According to HSE06, Cu3AsSe4 (Pmn21) has a calculated band gap of 0.15 eV. In the lab, Cu3AsSe4 (I-42m) shows a band gap of 0.88 eV (298 K).